DFT results

diffusion of the interstitial B along the Σ5 (310)[001] symmetric tilt grain boundary in θ-CuAl2 was studied in r2SCAN meta-GGA (remark: not checked against measurements; a path might leave an antisite behind; some host atoms leave their sites in the lowest form), where its migration barrier along [1-30] equals 1.52 eV, its migration barrier along the easiest direction, referenced to bulk equals 0.33 eV and its migration barrier in the easiest direction minus the bulk's, plus the segregation energy equals 0.01 eV. the decomposition of surface-bound OOH to surface-bound O2 and hydrogen adatom on Pt(111) was studied in rev-vdW-DF2, where its breaking O-H bond distance at the TS equals 1.45 Å, its imaginary frequency of the transition state (magnitude, rigid slab) equals 812 cm^-1, its net QTAIM charge on the adsorbate in the transition state equals -0.38 e and its ZPE correction to Ea,fwd equals -0.16 eV. Within PBE0-D3(BJ)//ωB97X-D3(BJ), the gas-phase dissociation YCl3(thf) → YCl2(thf) + Cl (thf: tetrahydrofuran) (remark: not checked against measurements) is found to have a ΔE_diss(0 K) of 5.60 eV. Within r2SCAN+rVV10, a surface W atom (bonded to 10 W, and to C and W of the adsorbate; level with the adsorbate-free surface's top heavy atom) beside the adsorbed product of the step W(CO)5* → W(CO)4* + CO* (earlier: W(CO)6 dissociates at its bond to CO) on bare W(110) (coverage 0.88 per nm²) (remark: the product may have lower forms) is found to have a shortest W–W bond length of 2.64 Å, a d_max(W–W) of 3.45 Å, a length of the W-C bond to the adsorbed species of 2.16 Å and a tungsten–tungsten bond length to the adsorbed species of 2.69 Å.